Computed values

monoclinic Rb3InOS2 (space group C2/m) was studied in r2SCAN+rVV10 (remark: without LO-TO splitting), where its highest zone-center phonon frequency equals 488 cm⁻¹.